Simulation summary

Compound & Case & Functional & Isotropic ¹⁴N hyperfine coupling a [MHz] & Axial ¹⁴N hyperfine coupling b (A∥ = a + 2b) [MHz] & Quadrupole coupling eQVzz/h of ¹⁴N [MHz] & Net spin on the atom (in its Voronoi cell) [electrons] \\
\hline
β-trisilicon tetranitride & Ge$_{Si}$-V$_{N}$ associate, charge -2, spin 1/2, on the N site with 3 Si at a mean 1.74 Å, about Cs symmetry, nucleus: N with 3 Si at 1.73 to 1.74 Å, 3.52 Å from the atom with the most spin, mean of 2 alike & PBEsol on HSE06 geometries & 1.31 & 0.38 & -2.10 & 0.011 \\